Calculated properties

DFT (PBEsol) run on TiMoN2 (P-6m2), with the lattice vectors of ZrMoN2 finished: DOS near EF (about ±0.2 eV) = 0.512 states/eV per atom, avg. Fermi velocity vF = 3.694 10⁵ m/s